Computed values

r²SCAN gives the Mn_{Ga} defect in GaInO4Zn (space group R3m) (ordered host lattice, charge-neutral defect, N↑ − N↓ = 4) an off-center displacement of Mn of 0.01 angstrom.